DFT results

[r2SCAN] FeB-type TiSi (Pnma, #62): bulk modulus K = 155 GPa
[r²SCAN + SOC] Sr3GaRhO6 (R-3c, #167): band gap E_g including spin-orbit coupling (r2SCAN) = 2.70 eV
[r2SCAN] La2MnZn3Ge4 (P-4m2, #115): worst-axis ρ_0λ = 75.7 ×10⁻¹⁶ Ω m²
[r²SCAN+rVV10] MnCr2VTe6 (R3, #146): V–Te nearest-neighbor distance = 2.70 Å, Cr–Te nearest-neighbor distance = 2.72 Å, Mn–Te nearest-neighbor distance = 2.73 Å